B2GP-PLYP-D3(BJ)//ωB97X-D3(BJ) run on unimolecular gas-phase decomposition of GeH2(CF3) to GeH2 + CF3 (remark: not checked against measurements) finished: 0 K bond dissociation energy = 2.08 eV
r²SCAN-D4//ωB97X-D3(BJ) run on gas-phase dissociation ZrCpF → ZrF + Cp (remark: not checked against measurements; a ground state's spin is unsure) finished: 0 K bond dissociation energy = 4.66 eV
ωB97M-V//ωB97X-D3(BJ) run on the gas-phase dissociation tmeda → CH2NMe2 + CH2NMe2, parent molecule: tetramethylethylenediamine (remark: not checked against measurements) finished: 0 K bond dissociation energy = 2.96 eV
r²SCAN-D4//ωB97X-D3(BJ) run on gas-phase bond fission of TiFCl yielding TiCl + F (remark: not checked against measurements) finished: 0 K bond dissociation energy = 6.40 eV
B2GP-PLYP-D3(BJ)//ωB97X-D3(BJ) run on the gas-phase dissociation MoCp2(NH2)2 → MoCp(NH2)2 + Cp (remark: not checked against measurements; a ground state's spin is unsure) finished: 0 K bond dissociation energy = 2.80 eV
ωB97M-V//ωB97X-D3(BJ) run on the gas-phase dissociation HCN → CH + N, parent molecule: hydrogen cyanide (remark: not checked against measurements) finished: 0 K bond dissociation energy = 9.65 eV
PBE0-D3(BJ)//ωB97X-D3(BJ) run on gas-phase bond fission of TiCl3(OH) yielding TiCl2(OH) + Cl (remark: not checked against measurements) finished: 0 K bond dissociation energy = 3.87 eV
ωB97M-V//ωB97X-D3(BJ) run on gas-phase bond fission of RuO2H2 yielding RuO2H + H (remark: not checked against measurements) finished: 0 K bond dissociation energy = 2.95 eV